First-principles data

Compound, System, Method, Remark, Result
SiO2 on Si0.75Ge0.25(001) with the in-plane lattice parameter of the Si0.75Ge0.25 fixed to that of Si, "Si dangling bond (backed by two Si and one Ge, a model of the Pb1 centre) with added O near the interface, 1.0 Å into the Si0.75Ge0.25 from interface 1", DFT-r2SCAN, "one site in one model; the site was built around H, so may be tight; a lower structure may be missing; the passivant also bonds to other atoms; its rebonding leaves an atom further out short of a bond; its depth differs with its charge; not checked against measurements", "passivation reaction energy (negative if exothermic) exchanging atoms with O2 molecules (Fermi level at mid-gap of Si0.75Ge0.25) -4.31 eV; passivation reaction energy (negative if exothermic) from H2O, releasing H2 (Fermi level at mid-gap of Si0.75Ge0.25) -1.82 eV"
Si dangling bond (backed by two Si and one Ge) with added O near the interface of SiO2 on Si0.5Ge0.5(001) strained to Si, 0.8 Å into the Si0.5Ge0.5 from interface 2, DFT-HSE06, "one site in one model; the site was built around H, so may be tight; a lower structure may be missing; the passivant also bonds to other atoms; not checked against measurements", "passivation reaction energy (negative if exothermic) exchanging atoms with O2 molecules (Fermi level at mid-gap of Si0.5Ge0.5) -3.30 eV; passivation reaction energy (negative if exothermic) from H2O, releasing H2 (Fermi level at mid-gap of Si0.5Ge0.5) -0.69 eV"